Calculated properties

* Ni2Mn3V3O12 (P1): r²SCAN+rVV10 magnetic moment 0.0 μB/atom
* Na2CrMoS4 (P2/c): HSE06 hybrid DFT computed band gap 2.0 eV
* Rb3CrCl5 (C2/c): r²SCAN+U E_form -1.9 eV atom⁻¹
* lithium scandium oxide (I4_1/amd): r2SCAN meta-GGA cell volume per atom 10 A^3/atom